First-principles data

With HSE06 on r2SCAN+rVV10 geometries, we obtain for a parallel bilayer of GaS in AbbA BccB stacking (sites lettered from the bottom, anions in capitals, in an applied vertical field D/ε0, positive upward, atoms held fixed) (remark: not checked against measurements) a theoretical bandgap at an external field of -2 V/nm of 2.709 eV, a theoretical bandgap at an external field of 0 V/nm of 2.857 eV and a theoretical bandgap at an external field of 2 V/nm of 2.709 eV.
With HSE06 on r2SCAN+rVV10 geometries, we obtain for R-type (parallel) bilayer GaSe with the stacking sequence AbbA BccB (site order bottom to top, uppercase = anion, E_ext = D/ε0 along +z (up), fixed ions) (remark: not checked against measurements) a theoretical bandgap at an external field of -2 V/nm of 2.391 eV, a theoretical bandgap at an external field of 0 V/nm of 2.464 eV and a theoretical bandgap at an external field of 2 V/nm of 2.383 eV.